Computed values

## α-tin(II) sulfide [Pnma, orthorhombic], -2.25% strain along the [010] axis, no transverse cell relaxation
DFT (LDA) results
remark: doubtful: it relaxed to a cell whose proportions differ from the given one's by over 8%; without LO-TO splitting
maximum zone-center phonon frequency (no LO-TO splitting): 271 cm⁻¹

## RuIn3 [P42/mnm], +2.4% uniaxial strain along [110], other dimensions held
MACE-MPA-0 (machine-learned potential) results
remark: without LO-TO splitting
maximum zone-center phonon frequency (no LO-TO splitting): 218 cm⁻¹

## barium zinc phosphide (Ba3Zn2P4) [C2/m, monoclinic]
DFT-r2SCAN results
remark: without LO-TO splitting
maximum zone-center phonon frequency (no LO-TO splitting): 413 cm⁻¹

## Cd5SSeTe3 [R3m, rhombohedral], ε_[0001] = -1.6%, uniaxial
DFT-PBEsol results
remark: without LO-TO splitting
maximum zone-center phonon frequency (no LO-TO splitting): 272 cm⁻¹

## In4AsBi3 [R3m]
SevenNet-l3i5 (machine-learned potential) results
remark: without LO-TO splitting
maximum zone-center phonon frequency (no LO-TO splitting): 194 cm⁻¹

## AgAl4 [R-3m], +2% uniaxial strain along [11-20]
DFT-HSE06 results
remark: without LO-TO splitting
maximum zone-center phonon frequency (no LO-TO splitting): 329 cm⁻¹

## CsKSe [P4/nmm]
PET-OMAD-S (machine-learned potential) results
remark: without LO-TO splitting
maximum zone-center phonon frequency (no LO-TO splitting): 146 cm⁻¹

## SrBi2SnO6 [R3], at 4 GPa
r2SCAN+D3(BJ) results
remark: without LO-TO splitting
maximum zone-center phonon frequency (no LO-TO splitting): 620 cm⁻¹

## Al2NP [Pmn2_1, orthorhombic]
PBEsol+D3 results
remark: without LO-TO splitting
maximum zone-center phonon frequency (no LO-TO splitting): 624 cm⁻¹

## ZrRhBi [F-43m]
MACE-MPA-0+D3(BJ) (machine-learned potential) results
remark: without LO-TO splitting
maximum zone-center phonon frequency (no LO-TO splitting): 195 cm⁻¹

## barium gold zinc silicide (BaAuZn2Si) [I4mm, tetragonal]
DFT-HSE06 results
remark: without LO-TO splitting
maximum zone-center phonon frequency (no LO-TO splitting): 264 cm⁻¹

## indium nickel fluoride (InNiF6) [R-3, rhombohedral], ε_[0001] = -1.5%, uniaxial
DFT-PBEsol results
remark: doubtful; without LO-TO splitting
maximum zone-center phonon frequency (no LO-TO splitting): 575 cm⁻¹

## Pd-Ag-Zn compound PdAg3Zn4 [P4/mmm, tetragonal]
DFT-r2SCAN results
remark: without LO-TO splitting
maximum zone-center phonon frequency (no LO-TO splitting): 176 cm⁻¹

## In4P2AsSb [P3m1, trigonal], biaxially strained by -2% in the (0001) plane
PET-OMAD-S (machine-learned potential) results
remark: without LO-TO splitting
maximum zone-center phonon frequency (no LO-TO splitting): 317 cm⁻¹

## Ba2Zn4AlGaIn2 [Amm2, orthorhombic]
PET-MAD-S 1.6 (machine-learned potential) results
remark: without LO-TO splitting
maximum zone-center phonon frequency (no LO-TO splitting): 219 cm⁻¹

## LiCa2AgCl6 [R3]
r2SCAN+D4 results
remark: without LO-TO splitting
maximum zone-center phonon frequency (no LO-TO splitting): 255 cm⁻¹